Simulation summary

Ti2Pt [No. 12] / PBEsol+DMFT / computed band gap: 0.00 eV
Cs2Pb2O3 [No. 199] / GW (G₀W₀@r2SCAN) / computed band gap: 2.73 eV
Ca2BN2H [No. 166] / hybrid DFT (HSE06) / computed band gap: 4.23 eV
Hf2ZrTaN4 [P3m1] / HSE12 / computed band gap: 0.00 eV
TiRhAs [No. 216] / PBEsol+DMFT / computed band gap: 0.83 eV
HfS [No. 186] / M06-SX / computed band gap: 0.16 eV
Cr2Ir5Au [I4/mmm] / DFT-LDA / computed band gap: 0.00 eV
Li5CuO4 [No. 12] / hybrid DFT (HSE06) / computed band gap: 2.75 eV